First-principles data

Crystal & System & Functional & Remark & Smallest bond distance r(Si–Si) at the defect (single-k-point sampling, 64-site cell) [Å] & net integrated spin magnetization [μ_B] \\
\hline
Si & complex of a native Si interstitial and substitutional Bi, charge 0, Cs symmetry & r2SCAN & further local modes may be missing & 2.266 & 1 \\